First-principles data

Compound	Space group	System	Functional	Result
Sc4As3P	No. 221	-	PBEsol	theoretical density 4.665 g/cm3; avg. NN distance r_NN 2.686 Å; lattice constant a 5.372 Å; mean bond length between the Sc site and its 6 nearest neighbours 2.686 Å
Y3Cu4Ge4	No. 71	-1.5% uniaxial strain along [001]	r2SCAN	largest Cu–ligand distance in the first coordination shell 2.592 Å; average lateral strain 0.291 %
V2W2Mo3	No. 12	-2.25% biaxial strain in the (001) plane, other dimensions held	PBEsol	density of states N(E) averaged over approximately E_F ± 0.2 eV 0.488 states/eV per atom; strain energy 31.57 meV/atom; average in-plane stress (tensile positive) -15.89 GPa
V5Ir	No. 65	at 6 GPa	PBEsol	density of states N(E) averaged over approximately E_F ± 0.2 eV 0.752 states/eV per atom